First-principles data

At the r²SCAN+rVV10 level, the band of the Si-H stretch of SiH bonded to three Si (the lower in wavenumber of 2 such; 2 modes per cell) at the reacting site after the step Si-H* + Hf(NEtMe)4 → Si-Hf(NEtMe)3* + HNEtMe on Si(111):H with one H on every atop site (slab model with a cell area of 1.2 nm²) (remark: the product may have lower forms) shows a ⟨d⟩ of the stretching bonds of 1.500 angstrom and a longitudinal Cartesian force constant between the bonded atoms of 15.4 eV/Å².

At the PBEsol level, the band of the Si-O stretch of OH bonded to Mo and Si (mixed with the motion of the slab's own bonds; one mode per cell) at the reacting site after the step Mo(CO)6 → Mo(CO)5* + CO on (101) surface of α-cristobalite SiO₂ with 4.9 Q³ silanols/nm² (slab model with a cell area of 1.6 nm²) (remark: the product may have lower forms) shows a ⟨d⟩ of the stretching bonds of 1.661 angstrom.